Computed values

According to HSE06 hybrid DFT, NaH2(BH4) (Fdd2) has an average volume per atom of 10.8 Å³ per atom. According to r2SCAN+U, Rb2NiF5 (P4/mmm) has an average volume per atom of 18.0 Å³ per atom.